Q: What does r2SCAN shifted to the HSE06 gap give for rubidium calcium lead fluoride (Rb2CaPbF6) [No. 225]?
A: The refractive index extrapolated to infinite wavelength is 1.53, the electronic contribution to the dielectric constant is 2.34, the refractive index n (λ = 589 nm) is 1.55, the Abbe number (νd) is 48, the E_onset (direct absorption, α = 1/μm) is 6.32 eV and the calculated absorption onset relative to the band gap is 0.05 eV.

Task: estimate the r2SCAN+rVV10 shifted to the HSE06 gap result for thallium mercury tin selenide (Tl2HgSnSe4) [No. 121].
Answer: refractive index extrapolated to infinite wavelength 3.08, electronic contribution to the dielectric constant 9.51, refractive index n (λ = 589 nm) 3.81, optical birefringence (λ → ∞) 0.168, birefringence at 589 nm 0.062 and E_onset (direct absorption, α = 1/μm) 1.74 eV

Q: What does r2SCAN shifted to the HSE06 gap give for Ca2YRuO6 [Pc]?
A: The refractive index extrapolated to infinite wavelength is 2.18, the electronic contribution to the dielectric constant is 4.75, the refractive index n (λ = 589 nm) is 2.29, the optical birefringence (λ → ∞) is 0.060, the birefringence at 589 nm is 0.080 and the Abbe number (νd) is 11.

Q: What does r2SCAN+rVV10 shifted to the HSE06 gap give for barium copper telluride (BaCu2Te2) [No. 139]?
A: The refractive index extrapolated to infinite wavelength is 3.26, the electronic contribution to the dielectric constant is 10.6, the refractive index n (λ = 589 nm) is 3.54, the optical birefringence (λ → ∞) is 0.010, the birefringence at 589 nm is 0.729 and the E_onset (direct absorption, α = 1/μm) is 0.89 eV.

Task: estimate the r2SCAN shifted to the HSE06 gap result for BaCaAl4O8 [P-31m].
Answer: refractive index extrapolated to infinite wavelength 1.70, electronic contribution to the dielectric constant 2.88, refractive index n (λ = 589 nm) 1.71, optical birefringence (λ → ∞) 0.007, birefringence at 589 nm 0.008 and Abbe number (νd) 59

Q: What does r2SCAN+rVV10 shifted to the HSE06 gap give for orthorhombic europium(II) iodide [No. 61]?
A: The refractive index extrapolated to infinite wavelength is 1.97, the electronic contribution to the dielectric constant is 3.88, the refractive index n (λ = 589 nm) is 2.03, the optical birefringence (λ → ∞) is 0.018, the birefringence at 589 nm is 0.020 and the Abbe number (νd) is 23.

Q: What does r2SCAN shifted to the HSE06 gap give for RbGdP4O12 [No. 14]?
A: The refractive index extrapolated to infinite wavelength is 1.58, the electronic contribution to the dielectric constant is 2.51, the refractive index n (λ = 589 nm) is 1.59, the optical birefringence (λ → ∞) is 0.009, the birefringence at 589 nm is 0.009 and the Abbe number (νd) is 91.

Q: What does r2SCAN+rVV10 shifted to the HSE06 gap give for C19H13ClN2O2 [No. 2]?
A: The refractive index extrapolated to infinite wavelength is 1.84, the electronic contribution to the dielectric constant is 3.40, the refractive index n (λ = 589 nm) is 2.00, the optical birefringence (λ → ∞) is 0.140, the birefringence at 589 nm is 0.206 and the E_onset (direct absorption, α = 1/μm) is 2.12 eV.

Q: What does r2SCAN shifted to the HSE06 gap+SOC give for rubidium bismuth chloride (RbBi2Cl7) [No. 65]?
A: The refractive index extrapolated to infinite wavelength is 2.18, the electronic contribution to the dielectric constant is 4.76, the refractive index n (λ = 589 nm) is 2.59, the optical birefringence (λ → ∞) is 0.139, the birefringence at 589 nm is 0.584 and the E_onset (direct absorption, α = 1/μm) is 2.16 eV.

Task: estimate the r2SCAN shifted to the HSE06 gap result for sodium copper palladium oxide (Na2CuPd2O6) [No. 12].
Answer: refractive index extrapolated to infinite wavelength 2.35, electronic contribution to the dielectric constant 5.51, refractive index n (λ = 589 nm) 2.50, optical birefringence (λ → ∞) 0.419, birefringence at 589 nm 0.534 and E_onset (direct absorption, α = 1/μm) 2.69 eV

Task: estimate the r2SCAN shifted to the HSE06 gap+SOC result for CaScNpO6 [P-31c].
Answer: refractive index extrapolated to infinite wavelength 2.07, electronic contribution to the dielectric constant 4.27, refractive index n (λ = 589 nm) 2.15, optical birefringence (λ → ∞) 0.183, birefringence at 589 nm 0.205 and Abbe number (νd) 15

Task: estimate the r2SCAN+rVV10 shifted to the HSE06 gap result for silver dicyanamide (AgC2N3) [No. 62].
Answer: refractive index extrapolated to infinite wavelength 1.95, electronic contribution to the dielectric constant 3.79, refractive index n (λ = 589 nm) 2.00, optical birefringence (λ → ∞) 0.637, birefringence at 589 nm 0.688 and Abbe number (νd) 27

Q: What does r2SCAN shifted to the HSE06 gap give for praseodymium copper oxide (Pr2Cu2O5) [No. 55]?
A: The refractive index extrapolated to infinite wavelength is 2.39, the electronic contribution to the dielectric constant is 5.71, the refractive index n (λ = 589 nm) is 2.55, the optical birefringence (λ → ∞) is 0.291, the birefringence at 589 nm is 0.400 and the Abbe number (νd) is 9.9.

Task: estimate the r2SCAN+rVV10 shifted to the HSE06 gap result for Os2OBr8 [No. 12].
Answer: refractive index extrapolated to infinite wavelength 2.86, electronic contribution to the dielectric constant 8.20, refractive index n (λ = 589 nm) 2.66, optical birefringence (λ → ∞) 0.276, birefringence at 589 nm 0.196 and E_onset (direct absorption, α = 1/μm) 1.19 eV

Task: estimate the r2SCAN+rVV10 shifted to the HSE06 gap result for lanthanum magnesium arsenide (LaMg3As3) [No. 194].
Answer: refractive index extrapolated to infinite wavelength 2.96, electronic contribution to the dielectric constant 8.75, refractive index n (λ = 589 nm) 3.74, optical birefringence (λ → ∞) 0.029, birefringence at 589 nm 0.204 and E_onset (direct absorption, α = 1/μm) 2.00 eV

Task: estimate the r2SCAN shifted to the HSE06 gap result for intermetallic Hf2Ni2InBi [No. 122].
Answer: refractive index extrapolated to infinite wavelength 4.63, electronic contribution to the dielectric constant 21.4, refractive index n (λ = 589 nm) 4.60, optical birefringence (λ → ∞) 0.024, birefringence at 589 nm 0.182 and E_onset (direct absorption, α = 1/μm) 0.82 eV

Q: What does r2SCAN+rVV10 shifted to the HSE06 gap give for PtSeS [P21/m]?
A: The refractive index extrapolated to infinite wavelength is 4.08, the electronic contribution to the dielectric constant is 16.6, the refractive index n (λ = 589 nm) is 5.14, the optical birefringence (λ → ∞) is 0.533, the birefringence at 589 nm is 2.221 and the E_onset (direct absorption, α = 1/μm) is 1.21 eV.

Q: What does r2SCAN+rVV10 shifted to the HSE06 gap give for CaHPO4·2H2O [Cc]?
A: The refractive index extrapolated to infinite wavelength is 1.56, the electronic contribution to the dielectric constant is 2.45, the refractive index n (λ = 589 nm) is 1.57, the optical birefringence (λ → ∞) is 0.016, the birefringence at 589 nm is 0.016 and the Abbe number (νd) is 84.
In experiments on CaHPO4·2H2O (Cc), the refractive index is 1.546 (brushite, at 589 nm, single listed index) and the size of the birefringence is 0.012 (brushite).

Task: estimate the r2SCAN+U shifted to the HSE06 gap result for magnesium iron oxide (MgFe11O18) [No. 1].
Answer: refractive index extrapolated to infinite wavelength 2.82, electronic contribution to the dielectric constant 7.97, refractive index n (λ = 589 nm) 2.24, optical birefringence (λ → ∞) 0.455, birefringence at 589 nm 0.268 and E_onset (direct absorption, α = 1/μm) 1.04 eV

Q: What does r2SCAN shifted to the HSE06 gap give for sodium hydrogen sulfide (NaSH) [No. 11]?
A: The refractive index extrapolated to infinite wavelength is 1.80, the electronic contribution to the dielectric constant is 3.25, the refractive index n (λ = 589 nm) is 1.85, the optical birefringence (λ → ∞) is 0.022, the birefringence at 589 nm is 0.014 and the Abbe number (νd) is 25.

Q: What does r2SCAN+rVV10 shifted to the HSE06 gap give for CsCeSeS [No. 187]?
A: The refractive index extrapolated to infinite wavelength is 2.04, the electronic contribution to the dielectric constant is 4.18, the refractive index n (λ = 589 nm) is 2.11, the optical birefringence (λ → ∞) is 0.067, the birefringence at 589 nm is 0.082 and the Abbe number (νd) is 21.

Q: What does r2SCAN+U shifted to the HSE06 gap give for sodium nickel iron fluoride (NaNiFeF6) [No. 163]?
A: The refractive index extrapolated to infinite wavelength is 1.50, the electronic contribution to the dielectric constant is 2.24, the refractive index n (λ = 589 nm) is 1.51, the optical birefringence (λ → ∞) is 0.040, the birefringence at 589 nm is 0.044 and the Abbe number (νd) is 42.

Q: What does r2SCAN+rVV10 shifted to the HSE06 gap give for AsF5 [P63/mmc]?
A: The refractive index extrapolated to infinite wavelength is 1.41, the electronic contribution to the dielectric constant is 2.00, the refractive index n (λ = 589 nm) is 1.42, the optical birefringence (λ → ∞) is 0.008, the birefringence at 589 nm is 0.008 and the Abbe number (νd) is 91.

Task: estimate the r2SCAN+U+rVV10 shifted to the HSE06 gap result for potassium thallium titanium chloride (KTl2TiCl6) [No. 2].
Answer: refractive index extrapolated to infinite wavelength 1.87, electronic contribution to the dielectric constant 3.51, refractive index n (λ = 589 nm) 1.92, optical birefringence (λ → ∞) 0.022, birefringence at 589 nm 0.027 and E_onset (direct absorption, α = 1/μm) 4.19 eV

Q: What does r2SCAN shifted to the HSE06 gap give for lithium magnesium platinum oxide (Li2MgPt2O6) [No. 12]?
A: The refractive index extrapolated to infinite wavelength is 2.21, the electronic contribution to the dielectric constant is 4.89, the refractive index n (λ = 589 nm) is 2.29, the optical birefringence (λ → ∞) is 0.269, the birefringence at 589 nm is 0.304 and the Abbe number (νd) is 21.

Q: What does r2SCAN shifted to the HSE06 gap give for cesium monosilicide (CsSi) [No. 142]?
A: The refractive index extrapolated to infinite wavelength is 2.64, the electronic contribution to the dielectric constant is 6.99, the refractive index n (λ = 589 nm) is 3.31, the optical birefringence (λ → ∞) is 0.035, the birefringence at 589 nm is 0.235 and the E_onset (direct absorption, α = 1/μm) is 1.86 eV.

Q: What does r2SCAN+rVV10 shifted to the HSE06 gap give for Ba3SbBO3 [No. 194]?
A: The refractive index extrapolated to infinite wavelength is 2.27, the electronic contribution to the dielectric constant is 5.17, the refractive index n (λ = 589 nm) is 2.54, the optical birefringence (λ → ∞) is 0.054, the birefringence at 589 nm is 0.074 and the E_onset (direct absorption, α = 1/μm) is 2.50 eV.

Q: What does r2SCAN shifted to the HSE06 gap give for Ba3H5Br [Cmcm]?
A: The refractive index extrapolated to infinite wavelength is 1.93, the electronic contribution to the dielectric constant is 3.74, the refractive index n (λ = 589 nm) is 2.00, the optical birefringence (λ → ∞) is 0.002, the birefringence at 589 nm is 0.007 and the Abbe number (νd) is 19.

Q: What does r2SCAN shifted to the HSE06 gap give for tin(II) oxysulfate (Sn2O(SO4)) [No. 114]?
A: The refractive index extrapolated to infinite wavelength is 1.89, the electronic contribution to the dielectric constant is 3.59, the refractive index n (λ = 589 nm) is 1.95, the optical birefringence (λ → ∞) is 0.008, the birefringence at 589 nm is 0.011 and the Abbe number (νd) is 25.

Q: What does r2SCAN shifted to the HSE06 gap give for cesium barium magnesium hydride (Cs3BaMg2H9) [No. 164]?
A: The refractive index extrapolated to infinite wavelength is 1.86, the electronic contribution to the dielectric constant is 3.47, the refractive index n (λ = 589 nm) is 1.92, the optical birefringence (λ → ∞) is 0.000, the birefringence at 589 nm is 0.002 and the Abbe number (νd) is 20.

Task: estimate the r2SCAN+rVV10 shifted to the HSE06 gap result for CuC12N4H8Br2 [No. 2].
Answer: refractive index extrapolated to infinite wavelength 1.87, electronic contribution to the dielectric constant 3.48, refractive index n (λ = 589 nm) 1.92, optical birefringence (λ → ∞) 0.360, birefringence at 589 nm 0.386 and Abbe number (νd) 20

Q: What does r2SCAN shifted to the HSE06 gap give for magnesium orthovanadate (Mg3V2O8) [No. 166]?
A: The refractive index extrapolated to infinite wavelength is 1.98, the electronic contribution to the dielectric constant is 3.91, the refractive index n (λ = 589 nm) is 2.03, the optical birefringence (λ → ∞) is 0.088, the birefringence at 589 nm is 0.096 and the Abbe number (νd) is 28.